Simulation summary

Mg₂Pt₅Si (magnesium platinum silicide) in #55 by r2SCAN -> field gradient Vzz (Mg) 0.65 ×10²¹ V/m², field gradient's asymmetry (Mg) 0.39, quadrupole coupling size (Mg) 3.13 MHz, highest NQR line (Mg) 0.912 MHz, field gradient Vzz (Si) 2.98 ×10²¹ V/m², field gradient's asymmetry (Si) 0.06
SrPdCuGa2 in I-4m2 by r2SCAN -> field gradient Vzz (Sr) -2.58 ×10²¹ V/m², field gradient's asymmetry (Sr) 0.00, quadrupole coupling size (Sr) 19.0 MHz, highest NQR line (Sr) 3.17 MHz, field gradient Vzz (Pd) 7.19 ×10²¹ V/m², field gradient's asymmetry (Pd) 0.00
CoPS (cobalt phosphosulfide) in #61 by r2SCAN -> field gradient Vzz (Co) -2.11 ×10²¹ V/m², field gradient's asymmetry (Co) 0.08, quadrupole coupling size (Co) 21.4 MHz, highest NQR line (Co) 4.58 MHz, field gradient Vzz (P) 9.77 ×10²¹ V/m², field gradient's asymmetry (P) 0.16
Na2Fe(CO3)(PO4) in P21/m by r²SCAN+U -> field gradient Vzz (Na) 0.98 ×10²¹ V/m², field gradient's asymmetry (Na) 0.99, quadrupole coupling size (Na) 2.46 MHz, highest NQR line (Na) 1.42 MHz, field gradient Vzz (Fe) -0.95 ×10²¹ V/m², field gradient's asymmetry (Fe) 0.68